We ran mBEEF on rhombohedral ordered Sn$_{0.4}$Ge$_{0.2}$Si$_{0.4}$ in R$\bar{3}$m, rhombohedral (+1.6% biaxial strain in the (0001) plane, other dimensions held) and found that its density of electronic states g(E) within roughly 0.2 eV on either side of the Fermi level is 0.063 states/eV per atom.